Computed values

crystal; space group; system; method; remark; binding energy Eb (positive values indicate an attractive interaction) [eV]
molybdenum; No. 229; Ru_Mo + N_i defect complex, 108-site supercell, pair separation 3.55 Å, 2 common host neighbors, N coordinated by 6 Mo; r2SCAN; "not checked against measurements; the interaction reaches far, so further shells and periodic images may matter"; 0.086
elemental ruthenium; No. 194; Mn_Ru + H_i defect complex, 96-site supercell, pair separation 3.55 Å, 2 common host neighbors, H coordinated by 6 Ru; RPBE on rescaled r2SCAN geometries; "not checked against measurements; the functionals find different magnetic states"; 0.007